First-principles data

r2SCAN run on monoclinic HfO₂ (space group P2₁/c, No. 14), pair made of a Sc dopant on a Hf site and a Zr dopant on a Hf site, charge state -1 (remark: such values missed their lab check, which had only other elements) finished: Hf 4f binding energy shift relative to defect-free bulk in the initial-state approximation (single atom 3.1 Å from the defect centre) = -0.27 eV
r2SCAN run on zircon-type HfSiO₄, pair made of a P dopant on a Si site and a Ti dopant on a Hf site, charge state +1 (remark: such values missed their lab check, which had only other elements) finished: Hf 4f binding energy shift relative to defect-free bulk in the initial-state approximation (single atom 4.6 Å from the defect centre) = 0.41 eV